Calculated properties

At the r2SCAN level, the (100) surface of Fr2RbNbTe4 in I-42m (9.2 Å film) (remark: doubtful: the cells may differ in a second way, such as a distortion that only some of them made, so their differences needn't come from the stated change) shows a γ$_{surf}$ of 0.13 J m⁻².